DFT results

Within HSE06 on r2SCAN geometries, Re-doped β-Ga₂O₃ (C2/m, 8.33% of Ga sites substituted, 3.2×10²¹ cm⁻³) (uncharged dopants in a regular array, each next to 6 oxygen atoms, r2SCAN lattice as before doping, SOC ignored) (remark: not checked against measurements) is found to have a mean energy of the minority-spin Re d level in the conduction band (above the valence band edge) of 6.48 eV, a bottom of the minority-spin Re d level in the conduction band (above the valence band edge) of 6.17 eV, a top of the minority-spin Re d level in the conduction band (above the valence band edge) of 6.72 eV, a filling of the minority-spin Re d level in the conduction band of 0.0 % and a share on Re of the minority-spin Re d level in the conduction band of 74 %.